Computed values

Sc3As2Se (space group Immm) by DFT-r2SCAN (remark: without LO-TO splitting) → highest-frequency Γ mode without LO–TO splitting 254 cm-1
Si5Sn (space group P3m1) by DFT-r2SCAN (remark: without LO-TO splitting) → highest-frequency Γ mode without LO–TO splitting 493 cm-1
Cd$_{3}$PbSSe$_{3}$ (space group Pmm2) by PET-OMat-S (machine-learned potential) (remark: without LO-TO splitting) → highest-frequency Γ mode without LO–TO splitting 237 cm-1
AlGa$_{2}$CuLa (space group I$\bar{4}$m2) by PET-OMat-S (machine-learned potential) (remark: without LO-TO splitting) → highest-frequency Γ mode without LO–TO splitting 282 cm-1
L12 Al$_{3}$Ti (space group Pm$\bar{3}$m), -0.5% uniaxial strain along [110] by HSE12s (remark: without LO-TO splitting) → highest-frequency Γ mode without LO–TO splitting 361 cm-1
LuCo2Ge2 (space group I4/mmm) by DFT-HSE06 (remark: without LO-TO splitting) → highest-frequency Γ mode without LO–TO splitting 326 cm-1
Sr2AgAuO4 (space group C2/m), -0.5% biaxial strain in the (100) plane by DFT-HSE06 (remark: without LO-TO splitting) → highest-frequency Γ mode without LO–TO splitting 568 cm-1
Hf2Ge (space group I4/mcm), -3% biaxial strain in the (001) plane, other dimensions held by DFT-HSE06 (remark: without LO-TO splitting) → highest-frequency Γ mode without LO–TO splitting 272 cm-1
Sn$_{2}$Pd (space group Pnnm) by DFT-HSE06 (remark: without LO-TO splitting) → highest-frequency Γ mode without LO–TO splitting 191 cm-1
CuRhTi (space group C2/c), +1.5% biaxial strain in the (010) plane by MACE-MPA-0 (machine-learned potential) (remark: without LO-TO splitting) → highest-frequency Γ mode without LO–TO splitting 248 cm-1
AgLaPbSeTe$_{2}$ (space group Cmcm) by DFT-HSE06 (remark: without LO-TO splitting) → highest-frequency Γ mode without LO–TO splitting 149 cm-1
Sn2SSeTe2 (space group P3m1) by rVV10 (remark: without LO-TO splitting) → highest-frequency Γ mode without LO–TO splitting 244 cm-1
KHI2 (space group I4/mcm), +1.5% biaxial strain in the (001) plane by vdW-DF3-opt1 (remark: without LO-TO splitting) → highest-frequency Γ mode without LO–TO splitting 820 cm-1
PbGe$_{3}$ (space group R$\bar{3}$m), on the lattice of SnGe3 by DFT-r2SCAN (remark: without LO-TO splitting) → highest-frequency Γ mode without LO–TO splitting 280 cm-1
MnC4 (space group Pnnm), on the lattice of MnB4 by DFT-r2SCAN (remark: doubtful; without LO-TO splitting) → highest-frequency Γ mode without LO–TO splitting 1504 cm-1
PdCo3GeSi3 (space group R3) by DFT-PBEsol (remark: without LO-TO splitting) → highest-frequency Γ mode without LO–TO splitting 399 cm-1
GeAsSe (space group Pnna), +3% biaxial strain in the (001) plane, other dimensions held by rVV10 (remark: without LO-TO splitting) → highest-frequency Γ mode without LO–TO splitting 282 cm-1
Mg$_{3}$BN$_{3}$ (space group P4/mmm), +3% biaxial strain in the (001) plane by DFT-r2SCAN (remark: without LO-TO splitting) → highest-frequency Γ mode without LO–TO splitting 1757 cm-1
In$_{2}$TeSe (space group Cm), +3% uniaxial strain along [010] by rVV10 (remark: doubtful: it relaxed to a cell whose proportions differ from the given one's by over 8%; without LO-TO splitting) → highest-frequency Γ mode without LO–TO splitting 184 cm-1
HfZrNi4B4 (space group Cmmm) by DFT-HSE06 (remark: without LO-TO splitting) → highest-frequency Γ mode without LO–TO splitting 699 cm-1
IrMoGeSi (space group P4mm) by DFT-HSE06 (remark: without LO-TO splitting) → highest-frequency Γ mode without LO–TO splitting 339 cm-1
HgHBr (space group P1), on the lattice of HgHI by HSE06+D3(BJ) (remark: without LO-TO splitting) → highest-frequency Γ mode without LO–TO splitting 4334 cm-1
Cs2SrF4 (space group I4/mmm), -0.5% biaxial strain in the (001) plane by PBEsol+D3(BJ) (remark: without LO-TO splitting) → highest-frequency Γ mode without LO–TO splitting 454 cm-1
CaNaK$_{2}$F$_{6}$ (space group Fm$\bar{3}$m), at 6 GPa by DFT-PBEsol (remark: without LO-TO splitting) → highest-frequency Γ mode without LO–TO splitting 515 cm-1